{"compound": "gas-phase ligand exchange via proton transfer ScBr3 + CH3CH(CH3)OH → Sc(CH3CH(CH3)O)Br2 + HBr", "method": "ωB97X-D3(BJ)", "r(Sc–Br) of the reacting bond in the first reactant [Å]": 2.41, "Mayer bond order in reactant 1 of the Sc–Br bond involved in the reaction": 1.12, "q_Hirshfeld(Sc) in the first reactant [e]": 0.59, "H–O bond length (reacting bond, second reactant) [Å]": 0.96, "Mayer bond order of the second reactant's reacting hydrogen–oxygen bond": 0.98}